Calculated properties

bixbyite indium sesquioxide, iridium at the indium position (Ir_In), charge +1, spin 1/2, on the In site with 6 O at a mean 2.18 Å, about Ci symmetry, nucleus: Ir with 6 O at 2.00 to 2.06 Å, part of the defect and with the most spin; PBEsol on HSE06 geometries (remark: transition-metal guests' couplings missed their lab check; the orbital term is left out, and may be large; the isotropic part lacks core polarization); anisotropic ¹⁹³Ir hyperfine constant b (A∥ = a + 2b): -20.8 MHz